We ran r2SCAN+rVV10 with HSE06 band edges on the cubic cadmium sulfide (110)/orthorhombic MgTe$_{2}$O$_{5}$ (001) heterointerface and found that its valence band offset (CdS relative to MgTe$_{2}$O$_{5}$) is -0.613 eV and its conduction band offset (CdS relative to MgTe$_{2}$O$_{5}$) is -1.77 eV.
We ran r2SCAN+rVV10 with HSE06 band edges on the cubic calcium fluoride (110)/tetragonal Ga$_{2}$AsP (001) [zincblende (100)] heterointerface, coincidence cell 4 and found that its valence band offset (CaF$_{2}$ relative to Ga$_{2}$AsP) is -6.01 eV and its conduction band offset (CaF$_{2}$ relative to Ga$_{2}$AsP) is 1.72 eV.
We ran r2SCAN+rVV10 with HSE06 band edges on the orthorhombic ScAlN$_{2}$ (010) [wurtzite (10-10)]/hexagonal boron nitride (0001) heterointerface and found that its valence band offset (ScAlN$_{2}$ relative to BN) is 1.88 eV and its conduction band offset (ScAlN$_{2}$ relative to BN) is 0.570 eV.
We ran r2SCAN+rVV10 with HSE06 band edges on P42/mnm MgF2(100) on Fm-3m KCl(100), fit 2 and found that its valence band offset (MgF$_{2}$ relative to KCl) is -3.33 eV and its conduction band offset (MgF$_{2}$ relative to KCl) is -0.295 eV.
We ran r2SCAN+rVV10 with HSE06 band edges on P-3m1 CaO2H2(0001) on P4/ncc Sr3SiO5(101) and found that its valence band offset (CaO$_{2}$H$_{2}$ relative to Sr$_{3}$SiO$_{5}$) is -1.10 eV and its conduction band offset (CaO$_{2}$H$_{2}$ relative to Sr$_{3}$SiO$_{5}$) is -0.566 eV.
When the cubic SiC$_{2}$N$_{4}$ (100)/cubic germanium (100) heterointerface, coincidence cell 2 is calculated with r2SCAN+rVV10 with HSE06 band edges, the valence band offset (SiC$_{2}$N$_{4}$ relative to Ge) is -2.58 eV and the conduction band offset (SiC$_{2}$N$_{4}$ relative to Ge) is 2.32 eV.
When the titanium dioxide (101) [I4$_{1}$/amd]/orthorhombic molybdenum trioxide (100) heterointerface, coincidence cell 2 is calculated with r2SCAN+rVV10 with HSE06 band edges, the valence band offset (TiO$_{2}$ relative to MoO$_{3}$) is 1.66 eV and the conduction band offset (TiO$_{2}$ relative to MoO$_{3}$) is 2.05 eV.
We ran r2SCAN+rVV10 with HSE06 band edges on Cmcm CaSO4(010) on P21/c LaVO4(001), fit 2 and found that its valence band offset (CaSO$_{4}$ relative to LaVO$_{4}$) is 0.00776 eV and its conduction band offset (CaSO$_{4}$ relative to LaVO$_{4}$) is 3.11 eV.